Compound, Space group, Theory, Mean atomic volume [Å³/atom]
RhBi3, Pnma, r2SCAN+rVV10, 27
Bi2Mn2O7, #227, r2SCAN, 12